Simulation summary

DFT-r2SCAN predicts that the (210) surface of Ti4Cr2InGe (P-4m2) has a surface energy of 1.9 J/m2.
r²SCAN+rVV10 gives the (105) face of tetragonal Ni4Pd (I4/mmm, no. 139) a surface energy of 2.1 J/m2.
r²SCAN+rVV10 gives the (01-11) face of trigonal AcMgAgSb2 (P3m1, no. 156) (remark: may be polar) a surface energy of 0.6 J/m2.
r²SCAN+U gives the (001) surface of BaYCuFeO5 (P4mm) (remark: may be polar) a surface energy of 1.2 J/m2.